Pb3Sn3Se2Te4 (space group C2/m, no. 12), -3% biaxial strain in the (010) plane / DFT (r2SCAN) / maximum distance from Se to its first-shell neighbors 3.159 Å / relative change in the (010) interplanar spacing 1.974 %
Pb3ZnSTe2Se (space group Pm, no. 6), +2.4% uniaxial strain along [001] / AM05 / theoretical E_gap 0.75 eV
K2NaInI4 (space group P2/m, no. 10) / TPSSh / theoretical E_gap 3.47 eV
LaOsH6 (space group R-3m, no. 166) / DFT-PBEsol / density of states N(E) averaged over approximately E_F ± 0.2 eV 0.299 states/eV per atom / spin polarization near the Fermi level -17.82 % / shear modulus (VRH average) 15.31 GPa / modulus of elasticity (Hill average) 42.48 GPa / elastic constant C11 142.9 GPa / elastic constant C12 47.35 GPa